Computed values

compound & symmetry & case & theory & remark & result \\
\hline
aqueous-phase Si-N cleavage by HF + H$_3$PO$_4$ in Si(NH$_2$)$_3$-NH$_2$ (SiN cluster model) & - & 3 additional explicit water molecules, 1 M preassociated etchant, associative pathway & ωB97M-V/C-PCM//B3LYP-D4 & this method missed its lab check; ωB97M-V's Si-N barriers are far below those from measured etch rates & Gibbs energy barrier at 25 °C (largest rise from the reactants or any minimum reached first, even off the path) 102.8 kJ/mol; log10 of the Eyring rate per bond in s⁻¹ (25 °C, 1 mol/L of preassociated etchant) -5.2 \\
α-quartz SiO2 & P3221 & C on O's site next to Ge on Si's site, charge 0, spin 1, about C1 symmetry, nucleus: Si with 3 O at 1.60 to 1.62 Å and 1 C at 1.79 Å, 1.79 Å from the atom with the most spin & r²SCAN on HSE06 geometries & - & net spin on the atom (in its Voronoi cell) 0.034 electrons \\
c-[CCCH$_2$CH$_2$CCCH$_2$CH]* + O* → c-[CCCH$_2$CH$_2$CCCHCH]* + OH* on Ru(0001) & - & - & harmonic transition-state theory on r²SCAN+rVV10//rev-vdW-DF2 & the same calculation in rev-vdW-DF2 missed its lab check on barriers & log10 of the forward rate constant in s⁻¹ (200 °C, per site at unit coverages) -3.5; log10 of the forward rate constant in s⁻¹ (300 °C, per site at unit coverages) -0.5; log10 of the forward rate constant in s⁻¹ (400 °C, per site at unit coverages) 1.5; log10 of the backward rate constant in s⁻¹ (300 °C, per site at unit coverages) 3.0 \\
Al3Zr & Pm-3m & stoichiometric crystal & PBEsol + transition-state theory with r²SCAN vibrations & the same calculation in r2SCAN missed its lab check on diffusion in compounds; a lower path may exist & Arrhenius activation energy at 300 °C of the net-transport (not tracer) diffusivity of Al 1.64 eV; log10 of the net-transport (not tracer) diffusivity of Al in cm²/s at 100 °C -24.5; log10 of the net-transport (not tracer) diffusivity of Al in cm²/s at 300 °C -16.7; log10 of the net-transport (not tracer) diffusivity of Al in cm²/s at 400 °C -14.6 \\
oxygen vacancy (V_O) close to the interface between amorphous SiO$_2$ and amorphous InGaZnO$_4$ & - & distance from interface 1 into the amorphous InGaZnO$_4$: 6.4 Å & TASK & one site in one model; shallow levels aren't counted; a nearby site is lower; a lower state of another sort isn't counted; a lower structure may be missing & stable charge with the Fermi level at the VBM of amorphous InGaZnO4 2 e; stable charge with the Fermi level at the CBM of amorphous InGaZnO4 0.00 e \\
tetragonal BaTiO3 & P4mm & interstitial Al, in the growth that favours it most, with chemical potentials relative to the elements of -0.64 eV for Al & r²SCAN with HSE06 band edges + a hydrogenic model with r²SCAN's band mass & the perfect host is probably unstable at 0 K; a lower state may be missing; not checked against measurements & formation energy with Fermi level at valence band top (charge +2) -3.09 eV; formation energy with Fermi level at valence band top (charge +1) 0.22 eV; formation energy with Fermi level at valence band top (charge 0) 3.52 eV \\
initially bare Si(100), with buckled dimers (p(2×2)), then modified (added F: 13.5 per nm²) & - & recoil ejection of SiF3 from the surface, kick along the outward normal to the group SiF3 as a whole, which has 1 Si-Si bond to the surface and whose Si lies 1.24 Å below the highest atom, 1.18 nm² cell at 0 K, one trajectory after a recoil of 4.865 eV & r²SCAN molecular dynamics & - & rise of the SiF3 (at 16.03 fs) 0.52 Å; rise of the SiF3 (at 35.89 fs) 1.07 Å; rise of the SiF3 (at 55.22 fs) 1.52 Å; rise of the SiF3 (at 84.64 fs) 2.03 Å; rise of the SiF3 (at 130.41 fs) 2.52 Å; rise of the SiF3 (at 195.79 fs) 3.02 Å \\
GaN & - & complex formed by a F atom occupying a N lattice site and a Ge atom occupying a Ga lattice site, q = +1 & DFT-r2SCAN & - & Bader charge of N (mean over 4 atoms 3.2 Å from the defect's centre) -1.60 e; Bader charge of N (mean over 2 atoms 3.5 Å from the defect's centre) -1.61 e; Bader charge of N (mean over 2 atoms 3.7 Å from the defect's centre) -1.59 e; Bader charge of Ga (mean over 3 atoms 4.2 Å from the defect's centre) 1.63 e \\